{"formula": "SCl5PO", "sg": "P1", "xc": "r²SCAN+D4", "energy of formation [eV per atom]": -0.9}
{"formula": "Ir2NaAs2", "sg": "I4/mmm", "xc": "r²SCAN+rVV10", "energy of formation [eV per atom]": -0.4}
{"formula": "CaLa2P2Cl2", "sg": "R-3m", "xc": "GGA-PBE", "energy of formation [eV per atom]": -1.9}
{"formula": "RuAgLa2O6", "sg": "P21/c", "xc": "r²SCAN", "energy of formation [eV per atom]": -2.3}
{"formula": "ZnFe3O6", "sg": "R3", "xc": "r²SCAN", "energy of formation [eV per atom]": -1.6}
{"formula": "Co2Fe3La", "sg": "P6/mmm", "xc": "GGA-PBE", "energy of formation [eV per atom]": 0.0}
{"formula": "VOsCa2O6", "sg": "P21/c", "xc": "r²SCAN+U", "energy of formation [eV per atom]": -2.5}
{"formula": "PdBa2O2Cl2", "sg": "I4/mmm", "xc": "HSEsol", "energy of formation [eV per atom]": -2.2}
{"formula": "CrRuO4", "sg": "I41md", "xc": "r²SCAN", "energy of formation [eV per atom]": -1.7}
{"formula": "Fe2(OH)2F4·3H2O", "sg": "C2", "xc": "r²SCAN+U+rVV10", "energy of formation [eV per atom]": -1.6}
{"formula": "PtIrB2", "sg": "P-6m2", "xc": "r²SCAN", "energy of formation [eV per atom]": -0.1}
{"formula": "Be2CO3Br2", "sg": "P321", "xc": "r²SCAN+rVV10", "energy of formation [eV per atom]": -1.6}
{"formula": "PbAgBa", "sg": "P-6m2", "xc": "r²SCAN", "energy of formation [eV per atom]": -0.5}
{"formula": "ZnAl2O4 spinel", "sg": "Fd-3m", "xc": "r²SCAN", "energy of formation [eV per atom]": -2.9, "measured": "formation enthalpy = -2071.1 kJ/mol, or -3.0665 eV/atom (cubic, 298 K)"}
{"formula": "CoAsO4", "sg": "P2/c", "case": "ISPIN = 1", "xc": "r²SCAN+U", "energy of formation [eV per atom]": -1.3}
{"formula": "TcK2Br6", "sg": "Fm-3m", "xc": "r²SCAN+rVV10", "energy of formation [eV per atom]": -1.3}
{"formula": "Zr4CoN4", "sg": "P4/nmm", "xc": "r²SCAN", "energy of formation [eV per atom]": -1.7}
{"formula": "Au2Ni2Cu3O8", "sg": "P-1", "xc": "r²SCAN+U", "energy of formation [eV per atom]": -0.7}
{"formula": "Mo2Er2C3", "sg": "C2/m", "xc": "r²SCAN", "energy of formation [eV per atom]": -0.5}
{"formula": "MnLi3Sb2", "sg": "Ibam", "xc": "r²SCAN", "energy of formation [eV per atom]": -0.5}
{"formula": "CoY2Br2", "sg": "P21/m", "xc": "r²SCAN+rVV10", "energy of formation [eV per atom]": -1.2}
{"formula": "Yb3O4Br", "sg": "Cmcm", "xc": "r²SCAN+rVV10", "energy of formation [eV per atom]": -3.2}
{"formula": "corundum-type Co2O3", "xc": "r²SCAN+U+rVV10", "energy of formation [eV per atom]": -1.2}
{"formula": "Cs2Zn3O4", "sg": "C2/c", "xc": "HSE06", "energy of formation [eV per atom]": -1.4}